DFT results

When Au6Sn7Si3P12 (space group C2) is calculated with r²SCAN+rVV10, the density is 7.00 g cm⁻³, the ΔE vs. competing phases is 44 meV per atom and the atomisation energy per atom is 3.82 eV per atom.
When Al2BeSiN4 (space group I-42m) is calculated with DFT (r2SCAN), the density is 3.25 g cm⁻³, the ΔE vs. competing phases is 50 meV per atom and the atomisation energy per atom is 5.82 eV per atom.
We ran r²SCAN+U on Ni3BaK2O6 (space group P-1) and found that its density is 4.39 g cm⁻³ and its ΔE vs. competing phases is 64 meV per atom.
When Sn2AgLiSi3As6 (space group I222) is calculated with r²SCAN+rVV10, the density is 4.86 g cm⁻³, the ΔE vs. competing phases is 24 meV per atom and the atomisation energy per atom is 3.58 eV per atom.
We ran DFT (r2SCAN) on GaHgCsTe3 (space group C2/c) and found that its density is 5.59 g cm⁻³, its ΔE vs. competing phases is 6 meV per atom and its atomisation energy per atom is 2.46 eV per atom.
When BeMgSiO4 (space group Pnma) (non-spin-polarized) is calculated with DFT (r2SCAN), the density is 3.02 g cm⁻³ and the atomisation energy per atom is 5.95 eV per atom.
In the lab, MgPo (P63/mmc) shows a density of 6.7 g/cm³ (NiAs type, calculated from lattice parameters). We ran r²SCAN+rVV10 on NiAs-type magnesium polonide and found that its density is 6.80 g cm⁻³ and its ΔE vs. competing phases is 16 meV per atom.
We ran r²SCAN+rVV10 on NaAsSeS (space group Pm) and found that its density is 3.70 g cm⁻³, its ΔE vs. competing phases is 9 meV per atom and its atomisation energy per atom is 3.18 eV per atom.
We ran DFT (r2SCAN) on Ru2CoB (space group Pnma) and found that its density is 10.25 g cm⁻³, its ΔE vs. competing phases is 124 meV per atom, its atomisation energy per atom is 5.93 eV per atom and its density of states at the Fermi level is 0.68 per eV per atom.
When SrPb3 (space group R-3m) is calculated with DFT (r2SCAN), the density is 7.91 g cm⁻³, the ΔE vs. competing phases is 143 meV per atom and the density of states at the Fermi level is 0.31 per eV per atom.
In the lab, ErCl3 (monoclinic, C2/m) shows a density of 3.77 g/cm³ (298 K, X-ray density). We ran DFT (r2SCAN) on ErCl3 (erbium chloride) (space group C2/m) and found that its density is 3.88 g cm⁻³ and its ΔE vs. competing phases is 8 meV per atom.
We ran DFT (r2SCAN) on Ga2Ge2O7 (space group P2/m) and found that its density is 5.92 g cm⁻³, its ΔE vs. competing phases is 12 meV per atom and its atomisation energy per atom is 4.96 eV per atom.
We ran DFT (r2SCAN) on Mg12La (space group I4/mmm) and found that its density is 2.27 g cm⁻³, its ΔE vs. competing phases is -2 meV per atom, its atomisation energy per atom is 1.95 eV per atom and its density of states at the Fermi level is 0.37 per eV per atom.
When Nb6Ta3H5O7 (space group P4/mmm) is calculated with DFT (r2SCAN), the density is 8.95 g cm⁻³, the ΔE vs. competing phases is 148 meV per atom, the atomisation energy per atom is 5.92 eV per atom and the density of states at the Fermi level is 0.38 per eV per atom.
We ran r²SCAN+rVV10 on Ag2MgSnTe4 (space group I-4) and found that its density is 5.46 g cm⁻³, its ΔE vs. competing phases is 35 meV per atom and its atomisation energy per atom is 3.05 eV per atom.
When Al3LiB8 (space group P6/mmm) is calculated with DFT (r2SCAN), the density is 2.89 g cm⁻³, the ΔE vs. competing phases is 10 meV per atom, the atomisation energy per atom is 5.31 eV per atom and the density of states at the Fermi level is 0.12 per eV per atom.
When Mo2V3KO14 (space group Cm) is calculated with DFT (r2SCAN), the density is 3.29 g cm⁻³ and the atomisation energy per atom is 5.59 eV per atom.
When Ag3SbS4 (space group Pnma) (non-spin-polarized) is calculated with r²SCAN+rVV10, the density is 5.23 g cm⁻³ and the atomisation energy per atom is 3.19 eV per atom.
In the lab, InTi2N (P63/mmc) shows a density of 6.54 g/cm³ (hexagonal, X-ray density). When InTi2N MAX phase is calculated with DFT (r2SCAN), the density is 6.52 g cm⁻³, the ΔE vs. competing phases is -52 meV per atom, the atomisation energy per atom is 5.35 eV per atom and the density of states at the Fermi level is 0.54 per eV per atom.
When In7As5S3 (space group R3m) is calculated with r²SCAN+rVV10, the density is 5.07 g cm⁻³, the ΔE vs. competing phases is 39 meV per atom and the atomisation energy per atom is 3.33 eV per atom.
When Ga2Hg (space group P-3m1) is calculated with r²SCAN+rVV10, the density is 9.46 g cm⁻³, the ΔE vs. competing phases is 111 meV per atom, the atomisation energy per atom is 2.16 eV per atom and the density of states at the Fermi level is 0.36 per eV per atom.
When Hf3Ni3Sb4 (space group I-43d) is calculated with DFT (r2SCAN), the density is 10.79 g cm⁻³, the ΔE vs. competing phases is 52 meV per atom and the atomisation energy per atom is 4.93 eV per atom.
We ran r²SCAN+D4 on Zn2Ti2N (space group P-3m1) and found that its density is 6.05 g cm⁻³, its ΔE vs. competing phases is 29 meV per atom and its density of states at the Fermi level is 0.40 per eV per atom.
When PbZnP8 (space group Cmcm) is calculated with DFT (r2SCAN), the density is 3.23 g cm⁻³, the ΔE vs. competing phases is 119 meV per atom and the atomisation energy per atom is 3.16 eV per atom.
In the lab, Y2Ti2O7 (Fd-3m) shows a density of 5030 kg/m³. We ran DFT (r2SCAN) on Y2Ti2O7 (space group P21) and found that its density is 4.98 g cm⁻³, its ΔE vs. competing phases is -19 meV per atom and its atomisation energy per atom is 7.06 eV per atom.
We ran r²SCAN+rVV10 on LaSbSe (space group P4/nmm) and found that its density is 6.75 g cm⁻³, its ΔE vs. competing phases is 7 meV per atom, its atomisation energy per atom is 5.01 eV per atom and its density of states at the Fermi level is 0.07 per eV per atom.
Measurements on GeF2 (P212121) find a density of 3.64 g/cm³ (orthorhombic, 298 K). When GeF2 (space group P212121) is calculated with r²SCAN+D4, the density is 3.91 g cm⁻³ and the ΔE vs. competing phases is 11 meV per atom.
When Cr3Rh2O12 (space group Pbcn) is calculated with r²SCAN+U, the density is 3.83 g cm⁻³.
When AlGaSe3 (space group Cc) is calculated with r²SCAN+rVV10, the density is 4.49 g cm⁻³, the ΔE vs. competing phases is 5 meV per atom and the atomisation energy per atom is 3.82 eV per atom.
Experimentally, Ca2Sb (I4mm) has a density of 3.65 g/cm³ (single crystal). When Ca2Sb (space group I4/mmm) is calculated with DFT (r2SCAN), the density is 3.54 g cm⁻³, the ΔE vs. competing phases is -3 meV per atom and the atomisation energy per atom is 3.30 eV per atom.
We ran r²SCAN+rVV10 on BiAs (bismuth arsenide) (space group R3m) and found that its density is 8.46 g cm⁻³, its ΔE vs. competing phases is -46 meV per atom, its atomisation energy per atom is 2.85 eV per atom and its density of states at the Fermi level is 0.02 per eV per atom.
When V2CoNa2KO8 (space group P-3m1) is calculated with r²SCAN+rVV10, the density is 3.63 g cm⁻³, the ΔE vs. competing phases is 42 meV per atom and the atomisation energy per atom is 5.17 eV per atom.